| formula | symmetry | theory | result |
|---|---|---|---|
| monoclinic (Se5S3)(Br2)2 | Cm | HSE06 | calculated band-gap energy 2.1 eV |
| rhombohedral BaSrSbI | R3m | r2SCAN | net magnetization 0.0 μB/atom |
| Li3Ba2NbN4 | C2/c | r2SCANh | V/N 15 Å³/atom |
| hexagonal Nb2C2H | P63/mmc | r2SCAN | shear modulus of elasticity 160 GPa; elastic modulus 406 GPa |
| hexagonal LaAuSn | P-6m2 | r2SCAN | shear modulus of elasticity 39 GPa; elastic modulus 99 GPa |
| trigonal AuScP2Se6 | P-31c | r2SCAN+rVV10 | D_calc 5.36 g/cm³; formation energy with respect to competing phases 19 meV per atom; cohesive energy per atom 3.67 eV/atom |
| Ta2O3Br4 | I4132 | r2SCAN | D_calc 4.01 g/cm³; cohesive energy per atom 5.28 eV/atom |
| K2OsF6 | P-3m1 | r2SCAN+rVV10 | D_calc 4.95 g/cm³; formation energy with respect to competing phases -29 meV per atom; cohesive energy per atom 4.30 eV/atom |